First-principles data

gaseous Y(NH2)(OiPr)2⁺, doublet, cation of: amidodiisopropoxoyttrium / ωB97X-D3(BJ) / Y-N internuclear distance 2.466 Å / Y(center)–O(ligand) distance 1.959 Å / bond angle ∠(N–Y–O) 101 degrees / O–Y–O interatomic angle 116 degrees